{"formula": "chalcopyrite ZnSiN2", "xc": "r2SCAN", "electron effective mass [mₑ]": 0.33}
{"formula": "HfPt2O6", "sg": "#162", "xc": "TASK", "remark": "doubtful", "electron effective mass [mₑ]": 0.84}
{"formula": "LuHBr2", "sg": "#194", "xc": "r2SCAN+rVV10", "electron effective mass [mₑ]": 0.78}
{"formula": "ordered Cd0.4Mg0.6S0.2Se0.8", "sg": "#160", "xc": "PBEsol", "electron effective mass [mₑ]": 0.15}